Computed values

amorphous Al2O3 with 7.2 OH per nm², reaction O-H* + WCl5 → O-WCl4* + HCl at a full inhibitor layer of acetic acid (bound by AcOH + OH* → C2H3O2* + H2O; 5.4 per nm²), less one molecule per cell,, 1.11 nm² cell, gas at 10 Pa; transition-state theory on r²SCAN+rVV10 (remark: not checked against measurements; from a constrained structure, not a true saddle; one patch of a glass that a learned potential made; the reference layer relaxed to a lower form; the slab has a lower form; with estimated vibrations); log10 of the site-normalised net rate (s⁻¹) at 250 °C, parallel reactions not considered: -16.2; log10 of the site-normalised net rate (s⁻¹) at 400 °C, parallel reactions not considered: -12.4; log10 of the site-normalised net rate (s⁻¹) at 550 °C, parallel reactions not considered: -10.2
bare Mo(110), reaction Mo(C6H6)2 → C12H11Mo* + H* (by C-H scission) at a full inhibitor layer of bis(dimethylamino)dimethylsilane (bound by SiMe2(NMe2)2 → SiC6H17N2* + ½ H2; 2.0 per nm²), less one molecule per cell,, 1.54 nm² cell, gas at 10 Pa; transition-state theory on optB88-vdW//r²SCAN+rVV10 (remark: not checked against measurements; a structure isn't fully relaxed; an unconfirmed saddle; assumes that the H is carried off; its electronic state is in doubt; the inhibitors move aside, over an unknown barrier; with estimated vibrations); log10 of the site-normalised net rate (s⁻¹) at 150 °C, parallel reactions not considered: 4.2; log10 of the site-normalised net rate (s⁻¹) at 250 °C, parallel reactions not considered: 4.2; log10 of the site-normalised net rate (s⁻¹) at 350 °C, parallel reactions not considered: 4.1
amorphous SiO2 with 4.1 OH/nm², reaction [C4H10O3P]* + Mo(CO)6 → [C4H10O3P]Mo(CO)5* + CO at a full inhibitor layer of butylphosphonic acid (bound by BuPO3H2 + OH* → PC4H10O3* + H2O; 3.4 per nm²), less one molecule per cell,, lateral cell area 1.45 nm², under 10 Pa of gas; transition-state theory on r²SCAN+rVV10 (remark: not checked against measurements; an unconfirmed saddle; one patch of a glass that a learned potential made; the separated products may be too high; the slab has a lower form; with estimated vibrations); log10 of the site-normalised net rate (s⁻¹) at 150 °C, parallel reactions not considered: -5.6; log10 of the site-normalised net rate (s⁻¹) at 250 °C, parallel reactions not considered: -4.6; log10 of the site-normalised net rate (s⁻¹) at 350 °C, parallel reactions not considered: -3.8
clean ruthenium (0001) surface, reaction HfCp(NMe2)3 → C11H22HfN3* + H* (by C-H scission; HfCp(NMe2)3 = (cyclopentadienyl)tris(dimethylamido)hafnium) at a full inhibitor layer of trimethoxy(propyl)silane (bound by Si(nPr)(OMe)3 → SiC6H15O3* + ½ H2; 1.9 per nm²), less one molecule per cell,, lateral cell area 1.57 nm², under 10 Pa of gas; transition-state theory on optB88-vdW//r²SCAN+rVV10 (remark: not checked against measurements; assumes that the H is carried off; with estimated vibrations); log10 of the site-normalised net rate (s⁻¹) at 150 °C, parallel reactions not considered: 4.1; log10 of the site-normalised net rate (s⁻¹) at 250 °C, parallel reactions not considered: 4.1; log10 of the site-normalised net rate (s⁻¹) at 350 °C, parallel reactions not considered: 3.6
N-bound MoCl4 fragment from the reaction of MoCl5 with surface N-H (byproduct HCl) on amorphous Si3N4 having 4.3 NH2 and 4.3 NH per nm², reaction MoCl4* + H2 → MoHCl3* + HCl, lateral cell area 1.16 nm², under 10 Pa of gas; transition-state theory on optB88-vdW//r²SCAN+rVV10 (remark: not checked against measurements; its edge-sharing tetrahedra may be unusually reactive; one patch of a glass that a learned potential made; the adsorbed by-product has given its proton to another atom; the precursor's own reaction is doubtful; the slab has a lower form); log10 of the site-normalised net rate (s⁻¹) at 150 °C, parallel reactions not considered: -10.0; log10 of the site-normalised net rate (s⁻¹) at 250 °C, parallel reactions not considered: -7.7; log10 of the site-normalised net rate (s⁻¹) at 350 °C, parallel reactions not considered: -6.1; log10 of the site-normalised net rate (s⁻¹) at 450 °C, parallel reactions not considered: -5.0
bare Cu(111), reaction HfCpCl3 → Hf(C5H5)Cl2* + Cl* (HfCpCl3 = trichloro(cyclopentadienyl)hafnium) at a full inhibitor layer of acetylacetone (enol) (bound by Hacac → C5H7O2* + ½ H2; 2.7 per nm²), less one molecule per cell,, 1.48 nm² cell, gas at 10 Pa; transition-state theory on optB88-vdW//r²SCAN+rVV10 (remark: not checked against measurements; the inhibitors move aside, over an unknown barrier; the product can fall back, so it assumes a further step that takes 1 s; with estimated vibrations); log10 of the site-normalised net rate (s⁻¹) at 150 °C, parallel reactions not considered: -3.7; log10 of the site-normalised net rate (s⁻¹) at 250 °C, parallel reactions not considered: -5.6; log10 of the site-normalised net rate (s⁻¹) at 350 °C, parallel reactions not considered: -6.9
clean tungsten (110) surface, reaction Hf(NMe2)4 → C8H23HfN4* + H* (by C-H scission; Hf(NMe2)4 = tetrakis(dimethylamido)hafnium) at a full inhibitor layer of CF3COOH (bound by CF3COOH → C2OF3* + O* + ½ H2; 3.4 per nm²), lateral cell area 1.48 nm², under 10 Pa of gas; transition-state theory on r²SCAN+rVV10 (remark: not checked against measurements; a product has no bond to the surface, and might desorb; assumes that the H is carried off; from a constrained structure, not a true saddle; the adsorbed precursor is ionized, so this holds only at about one per cell; with estimated vibrations); log10 of the site-normalised net rate (s⁻¹) at 150 °C, parallel reactions not considered: 4.1; log10 of the site-normalised net rate (s⁻¹) at 250 °C, parallel reactions not considered: 4.1; log10 of the site-normalised net rate (s⁻¹) at 350 °C, parallel reactions not considered: 4.0
hydroxylated m-ZrO2(-111) with 4.5 bridging OH/nm², reaction MoOF4 → MoOF3* + F*, lateral cell area 1.33 nm², under 10 Pa of gas; transition-state theory on r²SCAN+rVV10 (remark: this method missed its lab check on sticking probabilities; includes a rearrangement of the surface; the product can fall back, so it assumes a further step that takes 1 s; with estimated vibrations); log10 of the site-normalised net rate (s⁻¹) at 150 °C, parallel reactions not considered: -15.3; log10 of the site-normalised net rate (s⁻¹) at 250 °C, parallel reactions not considered: -12.4; log10 of the site-normalised net rate (s⁻¹) at 350 °C, parallel reactions not considered: -10.5; log10 of the site-normalised net rate (s⁻¹) at 450 °C, parallel reactions not considered: -9.1
amorphous HfO2 with 6.7 OH/nm², reaction HfCl4 → HfCl3* + Cl* at a full inhibitor layer of 3-hexyne (bound by hexyne + H* → C6H11*; 2.5 per nm²), lateral cell area 1.19 nm², under 10 Pa of gas; transition-state theory on rev-vdW-DF2//r²SCAN+rVV10 (remark: not checked against measurements; a lower path may exist; from a constrained structure, not a true saddle; includes a rearrangement of the surface; one patch of a glass that a learned potential made; the product can fall back, so it assumes a further step that takes 1 s; the top may be a constrained point on the way into the layer; with estimated vibrations); log10 of the site-normalised net rate (s⁻¹) at 150 °C, parallel reactions not considered: -5.4; log10 of the site-normalised net rate (s⁻¹) at 250 °C, parallel reactions not considered: -6.3; log10 of the site-normalised net rate (s⁻¹) at 350 °C, parallel reactions not considered: -7.4
model of the native oxide film on cobalt, wurtzite CoO(0001) with bridging OH at a surface density of 5.7 nm⁻², reaction O-H* + Ru(EtCp)2 → O-Ru(EtCp)* + EtCpH (Ru(EtCp)2 = bis(ethylcyclopentadienyl)ruthenium) at a full inhibitor layer of aniline (bound by aniline + OH* → C6H6N* + H2O; 3.6 per nm²), less one molecule per cell,, lateral cell area 1.40 nm², under 10 Pa of gas; transition-state theory on optB88-vdW//r²SCAN+rVV10 (remark: not checked against measurements; the reference layer relaxed to a lower form; this method nearly closes the oxide's gap; with estimated vibrations); log10 of the site-normalised net rate (s⁻¹) at 150 °C, parallel reactions not considered: -23.4; log10 of the site-normalised net rate (s⁻¹) at 250 °C, parallel reactions not considered: -18.3; log10 of the site-normalised net rate (s⁻¹) at 350 °C, parallel reactions not considered: -15.5